First-principles data

Crystal & Space group & Case & Functional & Remark & Result \\
\hline
GeAsSe & Pnna & sheet, 3 layers & PBE+D3(BJ) & - & energy of cleavage 0.38 J/m2 \\
AlSc2N3 & I4/mmm & (001) surface, 19.6 Å film & r2SCAN meta-GGA & - & calculated energy band gap 0.53 eV \\
tetragonal rutile SnO₂ & - & neutral Sn monovacancy (VSn), simulation box of 24 atoms & HSE06 hybrid DFT & - & calculated highest occupied to lowest unoccupied eigenvalue gap 0.000 eV; total magnetic moment per cell 4 μB; maximum site-projected spin moment 0.573 μB \\
(110)-oriented ordered PtGe₀.₅Si₀.₅ surface & Pmc2₁, No. 26 & t_film = 9.3 Å & r2SCAN meta-GGA & - & DOS within ~0.2 eV of EF 0.251 states/eV per atom \\
ordered Cd₀.₅Zn₀.₅GeO₃ & R3, No. 146 & neutral native Cd interstitial (Cdᵢ), simulation box of 40 atoms & DFT (PBEsol) & - & maximum change in position of a host atom 0.430 Å \\
WMoO6 & Pm & sheet, 1 layer & PBE0@PBE & doubtful & electron affinity χ 6.27 eV \\
HfTi2VO8 & Pm & - & MACE-MPA-0 (machine-learned potential) & - & Voigt–Reuss–Hill shear modulus 23.09 GPa; VRH Young's modulus 64.48 GPa; νH 0.396; polycrystalline longitudinal elastic wave velocity vl 6.219 km/s; vt (polycrystal) 2.578 km/s; Debye temperature from elastic constants 331.1 K \\
ordered Hf₀.₅Zr₀.₂₅Ti₀.₂₅S₂ & P2/m, No. 10 & - & PBE+D3(BJ) & - & average distance from Hf to its 6 nearest neighbors 2.532 Å \\
Rh₂CoNiTi₂Al₂ & Cmmm, No. 65 & - & r²SCAN+rVV10 & doubtful & maximum site-projected spin moment 1.294 μB \\
neighborite (NaMgF₃) & - & (001) surface, t_film = 8.0 Å & HSE06@PBE & - & E_vac − E_VBM 9.82 eV \\
(100)-oriented PdNiInSb surface & Pmn2₁, No. 31 & t_film = 3.6 Å & DFT (PBEsol) & - & surface energy γ 0.97 J/m2 \\
Ti₃Ni₃CdSi₂ & Amm2, No. 38 & - & MACE-MPA-0 (machine-learned potential) & - & formation enthalpy -0.48 eV atom⁻¹ \\